Computed values

formula	space group	system	theory	volume [Å^3/atom]
Sc2Hf2O5Se2	I4/mmm	-	DFT (r2SCAN)	16
LaNb2Ru3	P4/mmm	-	DFT (r2SCAN)	18
ScHOSe	P21/m	-	DFT (r2SCAN)	14
ordered W0.5Mo0.5S2	R3m	-	vdW-DF-C09	17
SNF	P-421c	under 1 GPa pressure	PET-MAD-S 1.6+D3(BJ) (machine-learned potential)	13
Ti2InB6	R-3m	-	DFT (PBEsol)	9
ZnPt2In	Pmm2	-	rMS-RPBEl	16
MgZnSSe	P4/mmm	-	DFT (PBEsol)	18
NbMoCN	R3m	under 2.5 GPa pressure	DFT (r2SCAN)	11
NbAu6Ga	P4/mmm	-	DFT (PBEsol)	17
In2GaAl2Sb5	Imm2	-	DFT (LDA)	30
Zn4Se3Te	Pmm2	-	DFT (LDA)	22
In4N2PBi	P3m1	-	hybrid DFT (HSE06)	22
InAl3N2As2	P3m1	+0.5% (11-20) biaxial strain	vdW-DF2	19
Na2MgZnAs2	P-4m2	-	PET-OMat-S (machine-learned potential)	23
LiLaCoCu	C2	-	DFT (r2SCAN)	19